Computed values

The removal of one surface atom as SiH3(g) on initially unpassivated silicon (111), 2×2 adatom model with rest atoms, after adsorbing 15.6 hydrogen atoms per nm² (1.53 nm² slab cell) was studied in r2SCAN+rVV10 (remark: not checked against measurements; a rebuilt layer, which a real surface needn't reach; an upper bound), where its energy required for removal at the least strongly held site found, any ligands being taken from the surface equals 2.80 eV.
gaseous RhCl(CO) (name: carbonylchlororhodium) was studied in ωB97M-V//ωB97X-D3(BJ) (remark: a ground state's spin is unsure), where its Cl(3p) character of the hole left by vertical ionisation equals 66 %, its Rh(4d) character of the hole left by vertical ionisation equals 27 % and its hole-orbital RMS radius (vertical ionisation) equals 1.8 angstrom.
Within r2SCAN+rVV10//rev-vdW-DF2, SiF(ads) on TaSi2(10-12) with Si termination (remark: the same calculation in rev-vdW-DF2 missed its lab check) is found to have a formation energy (gas-phase references: HF, SiH4, H2) of -1.83 eV.
Within ωB97M-V/SMD//B3LYP-D4 with no outer waters, [Co(HO2)(H2O)5]+ in aqueous media (octahedral, quartet, ligand bound by 1 O, protonated at O; ligand, in any protonation state: peroxide) is found to have a HOMO energy level (E_HOMO) of -9.130 eV, an orbital energy of the possibly diffuse LUMO of 0.480 eV, an implicit solvation energy of -349.9 kJ mol⁻¹ and a total dipole moment (COM origin) of 8.76 D.
the gas-phase dissociative ionization e⁻ + APTES → CH3CH2OSi(OCH2CH3)CH2CH2CH2NH2⁺ (rearranged) + OEt + 2 e⁻ (parent molecule: (3-aminopropyl)triethoxysilane) was studied in PBE0-D3(BJ)//ωB97X-D3(BJ) (remark: not checked against measurements; a structure keeps a stray imaginary mode), where its thermochemical threshold at 0 K equals 8.56 eV.
Within HSE06, Hf migration by the interstitial mechanism in monoclinic ZrO2 [P21/c] (path: the lowest for long-range travel along one line, charge +4) (remark: a rival form or path lies close; not checked against measurements) is found to have a migration volume (positive if pressure raises the barrier) of 5.4 Å^3, a strain derivative of the migration barrier for biaxial strain in the (001) plane (tensile positive) of 83 meV/% and a dE_m/dε (uniaxial stress ∥ [100], tensile ε > 0) of -59 meV/%.
Within scalar-relativistic Hartree-Fock, an isolated pair of neutral Sr and Mo atoms (lowest electronic state found, relative to the separate atoms) (remark: not checked against measurements) is found to have a two-body interaction energy at 1.4 Å separation of 41.07 eV, a two-body interaction energy at 1.5 Å separation of 28.32 eV, a two-body interaction energy at 1.6 Å separation of 19.90 eV, a two-body interaction energy at 1.8 Å separation of 10.73 eV, a two-body interaction energy at 2 Å separation of 6.403 eV and a two-body interaction energy at 2.2 Å separation of 4.107 eV.
single Ir atom on freestanding 1H-phase WS2 monolayer with two S vacancies on opposite faces at nearest sites was studied in RPBE on r2SCAN+rVV10 geometries (remark: not checked against measurements; leaving the opening costs more), where its out-of-plane migration barrier through the layer from the landing site equals 2.72 eV.
Within r2SCAN+rVV10, ZrO2, tetragonal, S.G. P42/nmc, cation sites 12.5% Al and 6.25% W (fully relaxed, single Zr26Al4W2O64 SQS) (remark: not checked against measurements; the tetragonal cell is distorted, and is tetragonal only on average) is found to have a minimum pseudocubic lattice parameter of 5.036 angstrom, an intermediate edge length of the pseudocubic cell of 5.052 angstrom and a longest edge of the pseudocubic cell of 5.224 angstrom.
A surface O atom (bonded to H and 2 La, and to Hf of the adsorbate; donating an H bond to O; 0.1 Å above the adsorbate-free surface's top heavy atom; one of 2 alike) beside the adsorbed product of the step O-H* + HfCl4 → O-HfCl3* + HCl on hydroxylated hexagonal La2O3(0001), with 10.0 OH per nm² (coverage 0.83 per nm²) was studied in HSE06 ΔSCF on r2SCAN+rVV10 geometries (remark: its lab check passed, but had no case like this; one of several forms of this termination; the surface is metastable, as it has a lower form; the product may have lower forms; a little less sure, as it converged slowly), where its O 1s core-electron binding energy (CEBE) from the adsorbate-free substrate's vacuum level on a scale anchored to one measured line equals 534.73 eV.
aqueous [Mn(HO2)2(H2O)4] (octahedral, sextet, ligand bound by 2 O, protonated at O ×2; ligand, in any protonation state: peroxide) was studied in ωB97M-V/SMD//B3LYP-D4 with no outer waters, where its lowest Wiberg bond order from Mn to the ligand's O equals 0.26, its highest Wiberg bond order from Mn to the ligand's O equals 0.27, its minimum manganese–water Wiberg bond index equals 0.11 and its WBI_max(Mn–OH₂) equals 0.13.
Interstitial Mo (Mo_i) in baddeleyite-type hafnium oxide (net spin moment: 1 μB for charge -3, 0 μB for charge -4) was studied in DD-r2SCAN (remark: one charge is never the lowest (negative U); such values missed their lab check), where its vertical excitation energy from the defect level to the CBM, initial charge state -4 equals 1.44 eV.
Within r2SCAN+rVV10, the ZrN(100)-supported Ni_4 cluster (bare support) (lowest-energy 3D or upright configuration) is found to have a d_min(Ni-Ni) in the cluster of 2.26 angstrom, a closest contact with a surface N atom of 1.85 angstrom, a sum of the Bader charges of the cluster atoms of -1.08 e, a ms of the cluster (Hirshfeld, net) of 1.7 μB and an adhesion energy from a single-point free-cluster reference at the supported geometry (positive if bound) of 8.58 eV.
Within PBEsol + non-self-consistent spin-orbit coupling on rescaled r2SCAN geometries, a free-standing (0001) slab, 0.8 nm thick, of MoP (molybdenum phosphide) [#187] (5 atomic layers thick, Mo-terminated top and bottom, top side covered with 5.5 ordered H adatoms per nm², current in the [11-20] direction at 300 K) (remark: not checked against measurements; functionals differ widely on its moments) is found to have a ballistic conductance per unit width at E − EF = -0.2 eV of 7.43 G₀/nm, a ballistic conductance per unit width at E − EF = -0.1 eV of 8.17 G₀/nm, a ballistic conductance per unit width at E − EF = +0.1 eV of 5.80 G₀/nm and a ballistic conductance per unit width at E − EF = +0.2 eV of 4.98 G₀/nm.
The etch step (*O)SiF3 + HF(g) + HF(g) → *OH + HF(g) + SiF4(g) (HF breaking the last Si-O back bond, with a second HF as the proton's relay; once the site has reacted with 2 HF) on (101) surface of α-cristobalite SiO2 with 4.9 fluorine atoms per square nanometer (A_cell = 1.63 nm²) was studied in RPBE//r2SCAN+rVV10 (remark: not checked against measurements), where its overall reaction energy (isolated reactants to isolated products) equals -0.47 eV, its overall reaction energy at the best site identified (reactants and products both separated) equals -0.54 eV, its energy of the adsorbed products relative to the separated reactants equals -0.25 eV and its combined desorption energy of the two volatile products equals -0.22 eV.
wurtzite-structure AlN containing 6.25 at.% magnesium and 2.08 at.% molybdenum relative to total cations (fully relaxed, single Al44Mg3MoN48 SQS) was studied in r2SCAN+rVV10, where its mean atomic charge of Al from Bader analysis equals 2.50 e, its mean atomic charge of Mg from Bader analysis equals 1.69 e, its mean atomic charge of Mo from Bader analysis equals 2.28 e and its mean atomic charge of N from Bader analysis equals -2.44 e.
A vacancy–H defect pair (V_Si–H_i) in zincblende Si0.5Ge0.5 (ordered alloy, q = 0, S = 1/2, near-Cs symmetry) was studied in HSE06, where its spin population summed over all Ge atoms equals 0.68 electrons, its spin population summed over all H atoms equals 0.04 electrons and its spin population summed over all Si atoms equals 0.28 electrons.
an N dangling bond (backed by three Ga) near the interface of Al2O3 on GaN(0001) (1.1 Å into the GaN from interface 2, the N face, (000-1), of GaN against Al2O3, total charge 0, reaction: N• + H2 → N-H + H) was studied in r²SCAN (remark: one path at one site in one model; the start was held apart, and is no minimum; the released atom ends up bonded, not free; not checked against measurements), where its energy change from the isolated neutral dangling bond and gaseous H2 to the initial state equals 0.60 eV.
Within PBE0-D3(BJ), the gas-phase reaction SiH3(OiPr) → SiH2 + iPrOH is found to have a modulus of the imaginary harmonic frequency of the transition structure of 1558 cm⁻¹, a r‡(Si···H), breaking of 1.629 angstrom, a r‡(Si···O), breaking of 1.851 angstrom and a d(O-H) of the forming bond in the transition state of 1.259 angstrom.
Within r2SCAN+rVV10, the reaction Si-O + H2S → Si-SH + H-O of one molecule with one Si-O bond in amorphous organosilicate dielectric (SiCOH) averaging 0.67 methyl groups per silicon atom (simulated as Si27C18O45H54) (at one 1.63 Å bond picked as typical, with the attacked Si bonded to 3 O and 1 C, and the leaving O to 2 Si at an angle of 148° to the bond, before the molecule comes) (remark: the glass is a bond-switching model) is found to have a net charge on the attacked Si by Bader partitioning of 3.17 e and an AIM charge on the departing oxygen atom of -1.64 e.
Within rev-vdW-DF2, the reaction Al(acac)(CH3)* → Al(acac)* + CH3* on Mo(110) (acac: acetylacetonate) (remark: this method missed its lab check) is found to have an activation energy from the adsorbed reactant of 1.03 eV.
the fragmentation of surface-bound Al(N(CH3)2)F into AlF and N(CH3)2 adsorbates on the aluminum-terminated (110) facet of Al3Ta was studied in r2SCAN+rVV10//rev-vdW-DF2 (remark: this method puts whole depositions too far uphill), where its surface reaction energy ΔE, each adsorbate in its own cell equals 0.81 eV.
Within r²SCAN, an O atom (bonded to 3 In and 1 Zn; 3.03 Å from the defect) at interstitial H (charge +1; as a hydroxyl; nearest metals Zn at 2.4 Å, Zn at 2.5 Å, Zn at 2.7 Å, In at 3.1 Å and Ga at 3.4 Å) in InGaZnO4 (amorphous, low density, 5.53 g/cm³) (remark: such values missed their lab check; a learned potential made the glass; includes a lasting rearrangement of the glass; the sign means little, as η is near 1) is found to have a ¹⁷O quadrupole coupling C_Q (eQV_zz/h) of -2.24 MHz and a quadrupolar asymmetry of 0.98.
dissociative ionization of gas-phase MoCl(CO)5 by electron impact to give Mo(CO)5⁺ + Cl + 2e⁻ was studied in PBE0-D3(BJ)//ωB97X-D3(BJ) (remark: not checked against measurements), where its thermochemical threshold at 0 K equals 10.87 eV.
Within r2SCAN+rVV10, wurtzite AlN alloyed with Lu at 8.33% of the cation sites ((0001) film, 0% biaxial strain, one Al44Lu4N48 SQS, single-domain) is found to have a clamped-ion piezoelectric coefficient e33 of -0.45 C/m2, an internal-strain term of e33 of 2.16 C/m2 and a clamped-ion C33 of 442 GPa.
SiHOCH(CH2N(CH3)2)(CH3) adsorbed on Cu(111) was studied in rev-vdW-DF2, where its closest Si(ads)–Cu(surf) contact equals 2.31 angstrom, its C–C bond length in the adsorbate equals 1.52 angstrom, its C-N bond length of the adsorbed species equals 1.48 angstrom, its C-O bond length of the adsorbed species equals 1.42 angstrom, its O-Si bond length of the adsorbed species equals 1.68 angstrom and its Si-H bond length of the adsorbed species equals 1.50 angstrom.
Within RPBE on r2SCAN geometries, Ag diffusion by exchange with a vacancy in RuAl (ruthenium aluminide) [#221] (Al sublattice, paired with V_Al, rich limits at the elemental references or the onset of spontaneous vacancy formation, other compounds not considered) (remark: the same calculation in r2SCAN missed its lab check; a structure wasn't relaxed in its final electronic state; a lower, disordered structure isn't counted; an upper bound; the vacancy wasn't relaxed in its final electronic state; diffusion in real samples may be far faster) is found to have a Q with thermal equilibrium vacancies (Ru-rich limit) of 4.92 eV and a Q with thermal equilibrium vacancies (Al-rich limit) of 6.19 eV.
Within HSE06 + Boltzmann transport with a constant mean free path, Mo3NiB3 [#63] (r2SCAN-optimized geometry with lattice parameters a < b < c) (remark: the same calculation in r2SCAN missed its lab check) is found to have an apparent carrier conc. n_Hall at 295 K (from magnitude of avg. RH) of 2.36 ×10²² cm⁻³ and a Hall mobility at 295 K divided by the mean free path in nm of 1.78 cm² V⁻¹ s⁻¹.
An O atom (bonded to 3 In and 1 Zn; 3.20 Å from the defect) at interstitial H (charge -1; as a hydroxyl; nearest metals In at 2.6 Å, Zn at 2.6 Å, In at 2.7 Å, In at 2.8 Å and Zn at 2.9 Å) in a-InGaZnO (In:Ga:Zn = 10:1:1) was studied in r²SCAN (remark: not checked against measurements; a learned potential made the glass; it may ionize in a larger cell; metals trap two of the electrons, and in HSE06 such forms are almost never as stable as charge +1; without the cell's charged background, about 0.2 eV higher per unit of positive charge; with the core hole its sign may differ), where its initial-state oxygen 1s core-electron binding energy minus its mean value in the film without defects equals 0.32 eV and its ΔEB(O 1s, initial state) with respect to the same site in the defect-free cell equals -0.06 eV.
an Cu atom inserted into amorphous Ru80P20 (relaxed from the largest voids, site-averaged) was studied in RPBE on r2SCAN geometries (remark: not checked against measurements; a learned potential made the glass), where its solution energy with bulk copper as the reference state equals 0.85 eV.
the gas-phase reaction VCl3(OiPr) → VCl3 + OiPr was studied in a collision-limit estimate on ωB97M(2)//PBE0-D3(BJ) (remark: not checked against measurements), where its upper-limit estimate of log10(k∞ / s⁻¹) at T = 200 °C equals -20.0, its upper-limit estimate of log10(k∞ / s⁻¹) at T = 300 °C equals -13.1 and its upper-limit estimate of log10(k∞ / s⁻¹) at T = 400 °C equals -8.3.
Within RPBE ΔSCF on r2SCAN+rVV10 geometries, a surface Si atom (bonded to 3 Co and 3 Si, and to N of the adsorbate; 0.1 Å below the adsorbate-free surface's top heavy atom) beside intact adsorbed NH3 on clean CoSi2(111) with the surface stacking sequence Si/Co/Si (surface concentration Γ = 0.91 nm⁻²) (remark: its lab check passed, but had no case like this) is found to have a Si 2p3/2 core-electron binding energy (CEBE) from EF on a scale anchored to one measured line of 99.65 eV and a Si 2p3/2 binding energy shift relative to the substrate peak of 0.15 eV.